DFT results

interstitial O in amorphous InGaZnO4 of low density (5.53 g/cm³) (at a site where it rests at charge 0 as a peroxide ion, with O bonded to In at 2.29 Å, In at 2.29 Å, and O bonded to In at 2.12 Å, In at 2.22 Å, In at 2.31 Å) was studied in DD-PBE0 (remark: a learned potential made the glass; not checked against measurements, and a related check on crystals missed; a single hole may be bound too weakly; one site in one model; a lower form exists), where its transition level ε(-1/-2) measured down from the CBM equals 1.87 eV and its transition level ε(-1/-2) measured from the VBM equals 1.61 eV.